DFT results

| Compound | Symmetry | Case | Method | Remark | Result |
|---|---|---|---|---|---|
| Zn2Pt4TaTi | No. 123 | - | r2SCAN | the magnetic order is undecided | largest site-resolved magnetic moment 0.24 Bohr magnetons; saturation magnetization 0.07 T; magnitude of the spin polarization at the Fermi level 40 %; energy advantage of parallel spin alignment over the best alternative arrangement 2 meV per magnetic atom |
| ordered Mg0.8Hg0.2S | No. 160 | - | HSE06 | - | HSE06 BTE lattice thermal conductivity κL in the best-conducting direction at 300 K 10.69 W/m·K |
| MoON | No. 109 | - | G0W0@r²SCAN | - | excited-electron lifetime at 2 eV from one-shot GW 1.8 fs; electron inelastic mean free path λ at 2 eV in the G0W0 approximation 0.5 nm; electron inelastic mean free path λ at 5 eV in the G0W0 approximation 0.4 nm |
| SnAu3Mg6 | No. 123 | - | PBEsol | - | incompressibility 57 GPa |
| ScMgB4 | Pmmm | - | r2SCAN | - | density 3.18 g/cm3; energy above the lowest-energy combination of other phases -4 meV/atom; energy of cohesion 5.63 eV per atom; Fermi-level density of states 0.19 per eV per atom |
| Al4As2S3 | No. 29 | - | r2SCAN | - | net spin moment 0.00 Bohr magnetons per atom |
| MnCrV2Si | No. 8 | - | r2SCAN | - | atomic volume 12.8 A^3/atom |
| BeZnTe2 | No. 115 | temperature: 300 | r2SCAN | - | LTC in the direction of easiest heat flow at 300 K from the phonon Boltzmann equation at the r2SCAN level 21.30 W/m·K; isotropic average of the lattice thermal conductivity tensor at 300 K without isotopic disorder (phonon Boltzmann equation, r2SCAN meta-GGA) 22.05 W/m·K; r2SCAN BTE 4ph share of heat-carrying phonon scattering at T = 300 K 10.9 %; phonon MFP at 50% of cumulative κL at 300 K from the Boltzmann transport equation with r2SCAN 109.2 nm; lattice thermal conductivity κa at 300 K from r2SCAN BTE calculations 21.30 W/m·K; lattice thermal cond. κ_latt ∥ b (T = 300 K, r2SCAN, Boltzmann eq.) 21.30 W/m·K |
| Sc2PbO4 | No. 62 | - | B3LYP | - | calculated minimum vertical gap between the valence and conduction bands 4.46 eV; calculated fundamental gap including spin–orbit effects 3.68 eV; density 6.53 g/cm3; energy above the lowest-energy combination of other phases 118 meV/atom |
| ordered In0.5Al1.5O3 | No. 33 | - | r2SCAN | - | atomic volume 10.1 A^3/atom |
| In16O17 | No. 38 | (1 0 6)-oriented surface | r2SCAN | - | surface energy γ 0.67 J/m² |
| Zr3TiSn4O12 | R3m | - | HSE06 | without LO-TO splitting | highest optical phonon frequency at Γ 766 cm⁻¹ |